Computed values

Task: estimate the r²SCAN result for B in Si(001) at −1% strain under I at Δμ = −0.25 eV.
Answer: potential at the clearing threshold -1.08 eV, average surface stress f -0.531 N/m, distance to the nearest phase transition 0.71 eV and ΔE_seg 0.130 eV